r2SCAN meta-GGA gives SrMoO<sub>3</sub>(SeO<sub>3</sub>) (space group P-1) a shear modulus of elasticity of 29.5 GPa, an elastic modulus (E) of 75.3 GPa, a Poisson's coefficient ν of 0.28, a density ρ of 4.59 g cm⁻³, a K of 51.7 GPa and a Ranganathan–Ostoja-Starzewski anisotropy index of 1.2.
r2SCAN meta-GGA predicts that Rh<sub>2</sub>Pt<sub>8</sub>Zn (space group C2/m) has a magnetic moment of 0.1 μB/atom.